According to rev-vdW-DF2, Mg(C₅H₅)₂(s) (molecular crystal, space group P21/c, 2 formula units per primitive cell, hypothetical packing copied from the Fe analogue) has a mean r(Mg–C) of 2.326 Å, a closest approach of carbon and hydrogen atoms in different molecules of 2.72 Å, a min. intermol. H-H dist. of 2.30 Å, a min. intermol. C-C dist. of 3.55 Å and a closest approach of magnesium and carbon atoms in different molecules of 4.37 Å.